Relaxed structures from a DFT study of these cases:
- an O vacancy with added N near the interface of SiO2 on Si(001) (model 3)
- an O vacancy near the interface of SiO2 on Si(001) (model 3)

They can include metastable forms and reference structures, such as a clean host or a free molecule. Learned potentials proposed many of the starting structures, and made any amorphous part.

A periodic cell (H6NO68Si133, charge -1), relaxed in HSE06:
208
Lattice="10.8886 0 0 0 10.8886 0 0.5359 0.1607 30.0152" pbc="T T T"
O 2.84 8.169 0.185
O 8.334 2.697 0.268
Si 1.693 7.077 0.643
Si 1.305 1.24 0.726
Si 4.417 4.086 0.675
Si 3.953 9.293 0.658
Si 7.267 1.553 0.791
Si 7.478 7.355 0.785
Si 9.171 9.072 0.755
Si 9.459 3.74 0.876
Si 2.839 5.388 1.875
Si 8.343 5.497 1.982
Si 0.112 8.183 1.984
Si 5.6 8.183 1.953
Si 2.843 10.894 1.991
Si 5.694 2.747 2.079
Si 8.319 10.822 2.09
Si 0.06 2.564 2.194
Si 4.238 1.366 3.337
Si 1.497 4.058 3.321
Si 4.237 6.744 3.268
Si 6.997 4.15 3.406
Si 9.728 6.773 3.382
Si 1.466 9.546 3.359
Si 6.857 9.551 3.4
Si 9.634 1.233 3.529
Si 2.864 8.13 4.631
Si 2.865 2.722 4.688
Si 0.173 5.41 4.726
Si 5.566 5.453 4.718
Si 8.289 8.155 4.677
Si 8.301 2.718 4.751
Si 0.151 10.823 4.818
Si 5.548 10.91 4.754
Si 1.523 6.796 6.049
Si 4.19 9.497 6.038
Si 1.506 1.364 6.073
Si 6.919 1.381 6.095
Si 4.21 4.083 6.063
Si 9.686 4.06 6.079
Si 6.931 6.817 6.057
Si 9.63 9.479 6.099
Si 0.141 2.706 7.44
Si 5.562 2.737 7.428
Si 2.861 5.445 7.427
Si 8.294 5.434 7.382
Si 11.017 8.127 7.408
Si 5.565 8.171 7.415
Si 2.849 10.865 7.391
Si 8.286 10.889 7.429
Si 4.195 1.351 8.731
Si 9.646 6.776 8.747
Si 1.482 9.515 8.741
Si 9.648 1.357 8.795
Si 1.498 4.075 8.777
Si 6.938 4.102 8.762
Si 4.212 6.814 8.791
Si 6.91 9.541 8.779
Si 2.866 2.7 10.106
Si 8.275 2.743 10.132
Si 10.995 5.425 10.1
Si 5.587 5.451 10.128
Si 8.287 8.147 10.084
Si 2.827 8.182 10.129
Si 5.53 10.917 10.105
Si 11.036 10.87 10.107
Si 1.459 6.776 11.445
Si 9.67 9.489 11.415
Si 1.507 1.347 11.464
Si 6.86 1.406 11.459
Si 4.234 4.054 11.454
Si 9.648 4.099 11.49
Si 6.925 6.834 11.486
Si 4.167 9.587 11.478
Si 8.25 10.863 12.65
Si 2.854 5.412 12.747
Si 11.039 2.714 12.781
Si 10.978 8.108 12.81
Si 5.536 8.227 12.785
Si 5.534 2.744 12.917
Si 8.285 5.471 12.85
Si 2.827 10.923 12.906
Si 9.582 1.324 13.969
Si 1.527 4.062 14.139
Si 4.144 6.85 14.067
Si 1.456 9.445 14.149
Si 6.91 9.62 14.088
Si 6.92 4.157 14.238
Si 4.167 1.403 14.339
Si 9.609 6.825 14.257
Si 10.826 10.763 15.322
Si 8.363 2.707 15.409
Si 11.074 5.427 15.473
Si 5.634 5.732 15.467
Si 2.897 8.194 15.526
Si 8.165 8.244 15.511
Si 5.613 10.905 15.554
Si 2.987 2.978 15.695
O 0.944 0.878 16.134
Si 10.05 3.716 16.683
Si 7.226 1.231 16.814
Si 4.127 4.654 16.8
Si 1.718 6.604 16.821
Si 6.328 7.546 16.766
Si 4.598 9.215 16.788
Si 9.29 9.8 16.797
Si 0.738 2.061 17.213
O 2.263 2.623 17.175
O 2.905 5.604 17.367
O 8.286 10.98 17.36
H 9.547 4.162 18
O 6.747 2.152 18.087
O 4.899 4.053 18.104
O 0.848 7.123 18.11
O 9.945 9.085 18.115
N 6.558 7.238 18.52
O 11.136 1.362 18.584
Si 6.23 3.499 18.816
H 3.939 7.65 18.808
Si 10.438 7.729 18.846
O 7.374 4.661 18.874
O 9.225 6.639 18.872
Si 7.703 6.21 19.287
Si 5.26 8.066 19.326
O 5.569 9.688 19.562
Si 10.893 1.326 20.168
O 5.807 3.104 20.32
O 10.917 8.173 20.335
O 9.31 1.302 20.564
O 0.685 2.664 20.74
O 0.621 10.814 20.73
O 7.658 6.306 20.91
O 4.545 0.828 20.987
Si 5.527 10.439 20.993
O 3.268 3.074 21.077
O 6.986 0.153 21.327
Si 4.711 2.409 21.272
Si 10.826 9.458 21.309
O 1.63 5.064 21.473
Si 8.543 0.328 21.614
Si 1.789 3.434 21.619
Si 4.826 7.757 21.582
O 9.252 9.764 21.56
O 3.253 7.299 21.706
O 5.015 9.327 22.078
Si 2.416 6.122 22.417
Si 7.169 6.139 22.433
O 5.697 6.793 22.571
O 0.642 9.133 22.715
O 5.271 2.631 22.776
O 7.131 4.574 22.861
O 8.723 0.945 23.093
O 1.51 2.912 23.12
O 3.49 5.204 23.206
O 8.135 6.965 23.43
O 1.419 6.772 23.508
Si 6.255 3.503 23.703
H 1.979 3.305 23.859
Si 0.782 8.172 23.991
O 7.184 2.493 24.549
Si 8.099 1.163 24.551
Si 3.946 5.082 24.733
O 10.259 7.841 24.671
O 5.365 4.333 24.77
Si 8.796 7.238 24.871
O 7.228 10.739 24.971
O 1.673 8.918 25.099
O 2.772 4.162 25.378
O 4.046 6.528 25.421
O 9.336 1.409 25.561
O 8.849 5.801 25.626
O 8.006 8.329 25.777
O 5.484 8.769 25.777
Si 6.919 9.508 25.981
O 0.773 2.646 26.202
H 3.039 10.74 26.152
Si 4.563 7.628 26.482
Si 2.274 9.53 26.464
Si 10.173 2.194 26.685
Si 2.041 3.528 26.663
O 9.389 3.568 27.061
Si 9.004 5.144 27.088
O 3.274 8.395 27.092
O 3.116 2.586 27.406
O 5.285 4.126 27.477
O 1.091 9.922 27.506
O 6.935 10.16 27.47
O 1.619 4.751 27.616
O 5.41 6.804 27.601
O 5.376 1.423 27.777
O 10.176 5.986 27.845
O 10.366 1.142 27.905
O 7.603 5.309 27.862
Si 4.571 2.791 28.066
Si 6.027 5.41 28.15
Si 6.159 0.213 28.527
Si 0.61 5.483 28.633
Si 11.058 10.717 28.57
O 9.962 9.693 29.192
O 1.425 6.683 29.332
O 5.109 10.179 29.34
H 7.725 7.277 29.369
O 7.22 0.92 29.506
O 4.424 3.083 29.65
O 10.989 4.393 29.696
H 2.374 2.36 29.775
O 5.786 5.321 29.753
O 1.021 0.286 29.859

A periodic cell (H6NO68Si133, net moment 1 μB), relaxed in HSE06:
208
Lattice="10.8886 0 0 0 10.8886 0 0.5359 0.1607 30.0152" pbc="T T T"
O 2.832 8.168 0.19
O 8.329 2.697 0.274
Si 1.685 7.077 0.643
Si 1.293 1.243 0.724
Si 4.404 4.087 0.671
Si 3.945 9.294 0.66
Si 7.261 1.553 0.793
Si 7.467 7.356 0.788
Si 9.161 9.071 0.758
Si 9.453 3.742 0.878
Si 2.833 5.391 1.878
Si 8.335 5.498 1.984
Si 0.104 8.184 1.984
Si 5.592 8.186 1.956
Si 2.833 10.896 1.99
Si 5.684 2.748 2.076
Si 8.313 10.823 2.094
Si 0.057 2.57 2.197
Si 4.23 1.367 3.335
Si 1.492 4.061 3.325
Si 4.231 6.746 3.271
Si 6.989 4.15 3.405
Si 9.722 6.773 3.383
Si 1.46 9.547 3.358
Si 6.851 9.552 3.403
Si 9.631 1.235 3.53
Si 2.859 8.133 4.632
Si 2.861 2.723 4.688
Si 0.169 5.413 4.729
Si 5.562 5.454 4.718
Si 8.284 8.156 4.678
Si 5.541 0.025 4.755
Si 8.296 2.72 4.751
Si 0.147 10.825 4.819
Si 4.184 9.501 6.04
Si 1.503 1.365 6.074
Si 6.915 1.382 6.095
Si 4.208 4.084 6.062
Si 9.682 4.062 6.08
Si 1.521 6.799 6.051
Si 6.928 6.817 6.058
Si 9.627 9.48 6.099
Si 0.138 2.707 7.439
Si 5.561 2.739 7.428
Si 2.861 5.447 7.426
Si 8.292 5.437 7.385
Si 11.016 8.13 7.41
Si 5.562 8.174 7.413
Si 2.844 10.868 7.397
Si 8.284 10.89 7.428
Si 4.194 1.356 8.734
Si 9.647 6.777 8.748
Si 1.477 9.518 8.748
Si 9.647 1.358 8.795
Si 1.498 4.076 8.774
Si 6.938 4.102 8.764
Si 4.213 6.816 8.79
Si 6.91 9.542 8.777
Si 2.865 2.706 10.108
Si 8.278 2.745 10.132
Si 10.998 5.425 10.098
Si 5.589 5.454 10.129
Si 8.287 8.149 10.083
Si 2.828 8.183 10.128
Si 5.534 10.92 10.103
Si 11.031 10.874 10.114
Si 1.463 6.776 11.444
Si 9.661 9.492 11.423
Si 1.508 1.351 11.465
Si 6.862 1.407 11.459
Si 4.235 4.062 11.458
Si 9.656 4.097 11.489
Si 6.934 6.831 11.485
Si 4.172 9.588 11.473
Si 8.25 10.875 12.665
Si 11.044 2.716 12.787
Si 2.849 5.411 12.755
Si 8.297 5.469 12.85
Si 10.978 8.106 12.805
Si 5.544 8.229 12.775
Si 5.54 2.749 12.914
Si 2.836 10.926 12.899
Si 9.592 1.326 13.983
Si 4.165 6.844 14.059
Si 1.449 9.46 14.133
Si 6.916 9.609 14.096
Si 1.532 4.058 14.152
Si 6.942 4.144 14.235
Si 4.159 1.418 14.335
Si 9.63 6.814 14.257
Si 10.844 10.774 15.334
Si 8.385 2.712 15.427
Si 11.082 5.417 15.491
Si 5.642 5.701 15.457
Si 2.842 8.158 15.503
Si 8.215 8.257 15.508
Si 5.65 0.085 15.554
Si 2.992 2.981 15.71
O 0.978 0.888 16.125
Si 4.708 9.106 16.532
Si 10.07 3.708 16.712
Si 4.144 4.645 16.813
Si 6.43 7.463 16.761
Si 9.326 9.804 16.822
Si 7.27 1.244 16.851
Si 1.722 6.575 16.852
Si 0.76 2.052 17.227
O 2.282 2.623 17.196
O 2.939 5.614 17.389
O 8.305 10.97 17.383
H 9.573 4.152 18.03
O 6.768 2.142 18.121
O 4.936 4.055 18.105
O 0.881 7.124 18.139
O 9.97 9.072 18.131
N 6.602 7.216 18.518
O 11.151 1.325 18.577
H 4.059 7.828 18.566
Si 6.257 3.501 18.837
O 7.412 4.652 18.876
O 9.263 6.628 18.895
Si 10.469 7.727 18.879
Si 7.747 6.19 19.309
Si 5.315 8.044 19.326
O 5.576 9.681 19.464
Si 10.907 1.316 20.167
O 5.822 3.136 20.337
O 10.945 8.175 20.361
O 9.324 1.296 20.552
O 0.699 2.665 20.709
O 0.641 10.813 20.74
O 4.565 0.841 20.893
O 7.661 6.305 20.921
Si 5.535 10.446 20.901
O 3.275 3.076 21.069
O 7.001 0.124 21.238
Si 4.717 2.41 21.261
Si 10.842 9.465 21.333
O 1.624 5.059 21.46
Si 8.543 0.323 21.595
Si 1.792 3.431 21.609
Si 4.785 7.756 21.555
O 9.265 9.765 21.56
O 3.223 7.296 21.659
O 4.999 9.334 21.976
Si 2.399 6.121 22.406
Si 7.146 6.136 22.441
O 5.674 6.805 22.522
O 0.651 9.151 22.74
O 5.271 2.588 22.77
O 7.086 4.572 22.856
O 8.67 0.95 23.069
O 1.506 2.9 23.101
O 3.486 5.222 23.194
O 8.086 6.966 23.449
O 1.408 6.777 23.491
Si 6.23 3.486 23.707
H 1.95 3.296 23.855
Si 0.77 8.168 24.005
Si 8.083 1.16 24.547
O 7.171 2.493 24.555
O 10.237 7.825 24.65
Si 3.921 5.082 24.73
O 5.326 4.308 24.762
Si 8.775 7.232 24.882
O 7.22 10.734 24.969
O 1.655 8.89 25.127
O 2.732 4.173 25.358
O 4.042 6.526 25.418
O 9.338 1.409 25.533
O 8.829 5.793 25.628
O 8.003 8.331 25.789
O 5.48 8.764 25.769
Si 6.911 9.507 25.987
H 3.026 10.727 26.149
O 0.764 2.64 26.2
Si 4.563 7.624 26.484
Si 2.268 9.519 26.482
Si 10.163 2.185 26.675
Si 2.029 3.527 26.658
O 9.377 3.557 27.054
Si 8.998 5.134 27.09
O 3.278 8.389 27.102
O 3.119 2.59 27.383
O 5.286 4.127 27.474
O 1.093 9.914 27.528
O 6.924 10.161 27.472
O 1.618 4.744 27.621
O 5.416 6.801 27.596
O 5.371 1.426 27.782
O 10.176 5.977 27.835
O 10.348 1.126 27.889
O 7.604 5.303 27.875
Si 4.566 2.794 28.061
Si 6.027 5.409 28.153
Si 6.151 0.214 28.532
Si 0.606 5.48 28.633
Si 11.042 10.713 28.574
O 9.948 9.687 29.195
O 1.418 6.681 29.334
O 5.1 10.18 29.344
H 7.713 7.278 29.372
O 7.215 0.916 29.512
O 4.406 3.091 29.644
O 10.98 4.394 29.699
H 2.362 2.355 29.766
O 5.776 5.324 29.755
O 0.989 0.295 29.871

A periodic cell (H6NO68Si133, charge +1), relaxed in HSE06:
208
Lattice="10.8886 0 0 0 10.8886 0 0.5359 0.1607 30.0152" pbc="T T T"
O 2.832 8.175 0.198
O 8.326 2.703 0.281
Si 1.68 7.088 0.65
Si 1.299 1.239 0.734
Si 4.388 4.101 0.667
Si 3.944 9.299 0.668
Si 7.254 1.562 0.795
Si 7.464 7.361 0.798
Si 9.152 9.08 0.765
Si 9.45 3.753 0.871
Si 2.824 5.399 1.887
Si 8.332 5.5 1.99
Si 0.097 8.19 1.99
Si 5.589 8.187 1.966
Si 2.836 10.897 2.004
Si 5.671 2.755 2.071
Si 8.302 10.828 2.101
Si 0.058 2.58 2.192
Si 4.232 1.367 3.345
Si 1.49 4.061 3.333
Si 4.228 6.745 3.28
Si 6.983 4.146 3.405
Si 9.721 6.772 3.389
Si 1.457 9.545 3.366
Si 6.848 9.551 3.415
Si 9.631 1.239 3.526
Si 2.854 8.128 4.641
Si 2.857 2.717 4.696
Si 0.163 5.408 4.739
Si 5.558 5.447 4.724
Si 8.281 8.15 4.686
Si 8.291 2.715 4.752
Si 0.141 10.823 4.821
Si 5.536 10.908 4.769
Si 1.499 1.355 6.081
Si 6.917 1.372 6.104
Si 4.207 4.074 6.07
Si 9.676 4.052 6.087
Si 1.519 6.79 6.061
Si 6.926 6.805 6.064
Si 4.177 9.49 6.054
Si 9.627 9.473 6.105
Si 5.557 2.725 7.437
Si 11.02 2.692 7.447
Si 2.859 5.432 7.434
Si 8.285 5.422 7.396
Si 11.012 8.119 7.418
Si 5.559 8.156 7.421
Si 2.832 10.854 7.411
Si 8.283 10.876 7.437
Si 4.191 1.337 8.743
Si 9.645 1.339 8.807
Si 1.497 4.056 8.78
Si 6.933 4.083 8.777
Si 4.215 6.793 8.802
Si 9.646 6.761 8.755
Si 1.466 9.501 8.769
Si 6.91 9.52 8.783
Si 2.858 2.681 10.118
Si 8.273 2.72 10.143
Si 10.997 5.403 10.101
Si 8.285 8.127 10.094
Si 2.83 8.161 10.135
Si 5.531 10.893 10.106
Si 11.015 10.853 10.142
Si 5.583 5.424 10.15
Si 1.466 6.75 11.444
Si 1.508 1.327 11.483
Si 6.853 1.376 11.466
Si 4.229 4.022 11.48
Si 9.66 4.071 11.491
Si 6.941 6.799 11.496
Si 9.637 9.466 11.456
Si 4.173 9.565 11.482
Si 8.218 10.854 12.705
Si 11.037 2.688 12.798
Si 2.832 5.372 12.765
Si 10.989 8.077 12.807
Si 5.543 8.197 12.78
Si 5.53 2.691 12.935
Si 8.306 5.433 12.857
Si 2.844 10.899 12.915
Si 9.594 1.293 14.001
Si 4.18 6.788 14.051
Si 1.455 9.436 14.138
Si 6.888 9.565 14.146
Si 1.525 4.021 14.172
Si 6.955 4.078 14.221
Si 9.66 6.773 14.252
Si 4.149 1.367 14.39
Si 10.862 10.753 15.346
Si 8.381 2.668 15.447
Si 5.651 5.612 15.434
Si 11.08 5.376 15.52
Si 2.815 8.078 15.495
Si 8.273 8.233 15.492
Si 2.972 2.947 15.738
Si 5.625 10.931 15.676
O 0.991 0.869 16.141
Si 4.759 8.913 16.489
Si 10.055 3.677 16.734
Si 6.527 7.344 16.695
Si 4.15 4.601 16.822
Si 9.358 9.78 16.838
Si 7.298 1.213 16.911
Si 1.728 6.514 16.887
Si 0.744 2.029 17.244
O 2.263 2.612 17.231
O 2.987 5.61 17.426
O 8.329 10.931 17.413
O 4.959 4 18.093
H 9.569 4.114 18.058
O 10.012 9.048 18.135
O 6.814 2.116 18.182
O 0.926 7.106 18.175
H 4.366 8.552 18.151
N 6.642 7.222 18.475
O 11.096 1.299 18.577
Si 6.282 3.494 18.849
O 7.421 4.662 18.847
O 9.291 6.612 18.871
Si 10.5 7.709 18.897
Si 5.514 8.237 19.247
Si 7.784 6.181 19.3
O 5.939 9.794 19.506
Si 10.884 1.306 20.174
O 5.844 3.196 20.36
O 10.936 8.157 20.386
O 9.309 1.297 20.6
O 0.698 2.651 20.687
O 0.627 10.8 20.723
O 4.621 0.885 20.799
O 7.701 6.323 20.901
Si 5.615 10.525 20.94
O 3.269 3.083 21.019
Si 4.717 2.446 21.24
Si 10.837 9.462 21.345
O 1.6 5.042 21.444
Si 4.677 7.809 21.404
O 7.002 0.192 21.506
O 3.154 7.282 21.493
Si 1.789 3.417 21.589
O 9.257 9.761 21.574
Si 8.586 0.34 21.7
O 4.902 9.368 21.85
O 5.612 6.843 22.287
Si 2.383 6.126 22.353
Si 7.079 6.161 22.39
O 0.669 9.18 22.743
O 5.228 2.583 22.762
O 6.99 4.604 22.801
O 1.534 2.871 23.077
O 8.822 0.945 23.165
O 3.504 5.279 23.15
O 1.426 6.807 23.443
O 7.917 6.994 23.474
Si 6.194 3.494 23.686
H 1.935 3.291 23.843
Si 0.736 8.161 23.987
O 7.187 2.518 24.488
O 10.17 7.776 24.513
Si 8.099 1.185 24.585
O 5.285 4.3 24.747
Si 3.898 5.111 24.703
Si 8.71 7.241 24.863
O 7.201 10.768 24.964
O 1.559 8.844 25.171
O 2.684 4.225 25.316
O 4.052 6.552 25.387
O 9.287 1.435 25.638
O 8.789 5.813 25.624
O 8.014 8.375 25.783
O 5.482 8.779 25.756
Si 6.904 9.537 25.986
H 2.971 10.717 26.076
O 0.746 2.674 26.198
Si 4.558 7.643 26.472
Si 2.231 9.518 26.478
Si 2.015 3.567 26.636
Si 10.16 2.226 26.731
O 9.378 3.603 27.09
Si 8.99 5.178 27.099
O 3.269 8.406 27.082
O 3.126 2.636 27.336
O 5.31 4.14 27.47
O 1.09 9.94 27.548
O 6.909 10.184 27.469
O 1.613 4.777 27.611
O 5.399 6.816 27.587
O 5.349 1.438 27.789
O 10.18 6.027 27.816
O 10.384 1.177 27.946
O 7.604 5.353 27.894
Si 4.56 2.82 28.049
Si 6.023 5.432 28.158
Si 6.138 0.232 28.537
Si 0.598 5.51 28.624
Si 11.043 10.73 28.604
O 9.934 9.706 29.203
O 1.417 6.699 29.337
H 7.708 7.288 29.383
O 5.099 10.188 29.354
O 7.208 0.933 29.509
O 4.375 3.123 29.628
H 2.36 2.324 29.745
O 10.959 4.421 29.681
O 5.759 5.345 29.758
O 0.988 0.268 29.917

A periodic cell (H6O69Si133), relaxed in r2SCAN:
208
Lattice="10.8886 0 0 0 10.8886 0 0.5359 0.1607 30.0152" pbc="T T T"
O 8.324 2.713 0.249
O 2.82 8.194 0.166
Si 1.667 7.105 0.624
Si 3.936 9.319 0.64
Si 1.292 1.263 0.719
Si 4.386 4.108 0.658
Si 9.143 9.092 0.745
Si 7.251 1.574 0.777
Si 9.446 3.769 0.845
Si 7.455 7.374 0.767
Si 2.813 5.41 1.865
Si 5.582 8.205 1.943
Si 2.838 0.032 1.985
Si 8.328 5.517 1.966
Si 0.092 8.208 1.975
Si 5.675 2.77 2.064
Si 8.3 10.844 2.087
Si 0.05 2.6 2.178
Si 4.233 1.383 3.337
Si 1.485 4.078 3.324
Si 4.223 6.76 3.262
Si 6.986 4.164 3.397
Si 9.716 6.787 3.376
Si 1.458 9.565 3.353
Si 6.844 9.565 3.403
Si 9.629 1.256 3.516
Si 2.854 8.146 4.635
Si 2.856 2.735 4.691
Si 0.16 5.425 4.734
Si 5.557 5.466 4.717
Si 8.28 8.166 4.683
Si 5.538 0.034 4.765
Si 8.293 2.732 4.752
Si 0.142 10.842 4.816
Si 1.501 1.371 6.083
Si 6.918 1.389 6.106
Si 4.207 4.091 6.07
Si 9.678 4.069 6.092
Si 1.518 6.806 6.06
Si 6.926 6.822 6.067
Si 4.181 9.506 6.057
Si 9.628 9.49 6.105
Si 5.559 2.743 7.444
Si 2.858 5.449 7.44
Si 8.289 5.441 7.406
Si 11.015 8.137 7.426
Si 5.563 8.174 7.433
Si 2.838 10.873 7.418
Si 8.285 10.893 7.445
Si 0.137 2.711 7.457
Si 4.196 1.355 8.758
Si 9.651 1.355 8.819
Si 1.501 4.072 8.799
Si 6.935 4.102 8.79
Si 4.215 6.808 8.812
Si 9.652 6.778 8.771
Si 1.475 9.517 8.778
Si 6.917 9.539 8.801
Si 2.868 2.699 10.144
Si 11.004 5.421 10.127
Si 8.296 8.146 10.118
Si 5.534 10.912 10.13
Si 8.277 2.739 10.158
Si 5.583 5.443 10.168
Si 2.835 8.177 10.155
Si 11.027 10.869 10.155
Si 1.518 1.337 11.508
Si 6.863 1.397 11.49
Si 4.237 4.044 11.513
Si 9.659 4.088 11.518
Si 1.478 6.766 11.478
Si 6.938 6.824 11.517
Si 9.662 9.483 11.479
Si 4.181 9.574 11.51
Si 8.23 10.862 12.719
Si 11.047 2.706 12.821
Si 2.858 5.405 12.813
Si 5.558 8.221 12.825
Si 8.294 5.455 12.882
Si 11.007 8.096 12.851
Si 2.847 10.902 12.95
Si 5.542 2.714 12.971
Si 9.598 1.306 14.014
Si 4.191 6.83 14.12
Si 1.531 4.042 14.199
Si 1.493 9.42 14.208
Si 6.899 9.613 14.18
Si 6.954 4.117 14.277
Si 9.642 6.796 14.277
Si 4.181 1.359 14.411
Si 10.87 10.76 15.358
Si 8.393 2.685 15.47
Si 11.063 5.4 15.536
Si 5.66 5.662 15.527
Si 8.273 8.266 15.537
Si 2.907 8.13 15.606
Si 3 2.941 15.734
Si 5.616 10.899 15.721
O 1 0.915 16.105
Si 6.459 7.485 16.716
Si 10.067 3.69 16.77
Si 7.279 1.232 16.911
Si 4.125 4.604 16.852
Si 1.721 6.544 16.876
Si 4.655 9.081 16.896
Si 9.367 9.821 16.877
O 2.301 2.598 17.239
Si 0.771 2.039 17.25
O 2.862 5.499 17.408
O 8.339 10.976 17.442
O 4.896 3.974 18.138
H 9.571 4.107 18.099
O 6.837 2.169 18.183
O 0.931 7.136 18.18
O 10.015 9.097 18.193
H 4.502 6.92 18.479
O 6.787 7.322 18.494
O 11.14 1.251 18.562
O 7.346 4.758 18.807
Si 6.262 3.525 18.852
O 9.307 6.633 18.858
Si 10.518 7.736 18.909
Si 5.16 8.174 19.057
Si 7.806 6.229 19.296
O 5.967 9.629 19.52
Si 10.917 1.266 20.16
O 5.887 3.214 20.379
O 10.953 8.129 20.415
O 9.338 1.25 20.572
O 4.696 0.854 20.733
O 0.722 2.62 20.674
O 0.669 10.772 20.736
O 7.698 6.372 20.888
Si 5.648 10.439 20.89
O 3.304 3.033 20.999
Si 4.761 2.399 21.215
Si 4.611 7.845 21.33
O 1.625 5.009 21.414
Si 10.881 9.438 21.372
O 7.029 0.143 21.474
Si 1.827 3.386 21.564
O 3.075 7.329 21.56
O 9.306 9.739 21.628
Si 8.602 0.31 21.682
O 4.899 9.372 21.885
O 5.535 6.818 22.207
Si 2.363 6.108 22.349
Si 7.005 6.183 22.351
O 5.248 2.549 22.754
O 6.977 4.614 22.758
O 0.733 9.143 22.763
O 8.826 0.964 23.137
O 1.57 2.847 23.062
O 3.498 5.259 23.139
O 1.362 6.707 23.465
O 7.803 7.016 23.475
Si 6.202 3.497 23.654
H 1.991 3.272 23.817
Si 0.712 8.091 23.983
O 10.104 7.769 24.438
O 7.21 2.545 24.48
Si 8.104 1.196 24.555
O 5.303 4.307 24.729
Si 3.91 5.111 24.684
Si 8.652 7.241 24.829
O 7.199 10.78 24.938
O 1.499 8.72 25.225
O 2.708 4.214 25.314
O 4.049 6.555 25.379
O 9.29 1.423 25.626
O 8.748 5.809 25.595
O 5.467 8.801 25.735
O 7.999 8.376 25.788
Si 6.896 9.55 25.96
H 2.92 10.668 25.978
O 0.742 2.684 26.18
Si 4.558 7.655 26.454
Si 2.207 9.482 26.46
Si 2.015 3.571 26.623
Si 10.157 2.231 26.712
O 9.37 3.608 27.069
Si 8.973 5.182 27.069
O 3.275 8.412 27.091
O 3.107 2.629 27.345
O 6.913 10.197 27.449
O 5.276 4.165 27.454
O 1.098 9.953 27.547
O 1.615 4.794 27.589
O 5.414 6.84 27.573
O 5.358 1.457 27.753
O 10.169 6.04 27.776
O 10.386 1.197 27.944
O 7.597 5.343 27.889
Si 4.552 2.828 28.034
Si 6.014 5.446 28.143
Si 6.135 0.246 28.509
Si 0.588 5.528 28.592
Si 11.043 10.745 28.595
O 9.924 9.72 29.181
O 1.395 6.728 29.307
H 7.7 7.307 29.349
O 5.082 10.207 29.318
O 7.203 0.943 29.491
O 4.392 3.112 29.622
O 10.951 4.433 29.647
H 2.328 2.35 29.716
O 5.749 5.359 29.745
O 0.983 0.275 29.917
